Pt2ScY (space group Fm-3m), Mn-on-Sc substitution, 1/8 substitution; r2SCAN+rVV10; substitution energy 1.22 eV
Sc3O (space group R-3c); HSE06; density of states within about 0.2 eV of the Fermi level 0.818 states/eV per atom